Simulation summary

1. rutile SnO2 (space group P42/mnm), Nb on Sn's site next to Zn on Sn's site, charge +1, spin 1, about C1 symmetry, nucleus: Nb with 6 O at 1.83 to 2.10 Å, part of the defect, 4.89 Å from the atom with the most spin: r²SCAN on HSE06 geometries (remark: not checked against measurements; the sign means little, as η is near 1) ⁹³Nb quadrupolar coupling constant (C$_{Q}$) -42.6 MHz
2. α-Al$_{2}$O$_{3}$, Nb$_{Al}$, charge 0, spin 1, about C3 symmetry, nucleus: Nb with 6 O at 2.04 to 2.13 Å, part of the defect and with the most spin: HSE06 (remark: not checked against measurements) ⁹³Nb quadrupolar coupling constant (C$_{Q}$) -125 MHz, η 0.00